Task: estimate the r²SCAN result for atomic Mo incorporated interstitially in a-C:H ([H] = 36 at.%) (total cell charge 0, mean over cells of the lowest-energy site) (remark: the glass is a bond-switching model; an electronic state is unsure).
Answer: Bader charge of Mo 1.36 e and total spin moment of the cell 0 Bohr magnetons

Q: What does r²SCAN on r²SCAN+rVV10 geometries give for a surface Mo atom (bonded to O and 10 Mo, and to C of the adsorbate; 1.1 Å below the adsorbate-free surface's top heavy atom; one of 2 alike) beside reacted AlMe2(OiPr) (split into C4H10AlO (on Mo and O) and CH3 (on Mo)) on Mo(110), with half a layer of O in threefold hollows (2×1) (coverage 0.89 per nm²) (remark: other products may be lower)?
A: The ground-state Bader charge of Mo is 0.39 e and the final-state Bader charge of Mo, including the core-hole charge is -0.04 e.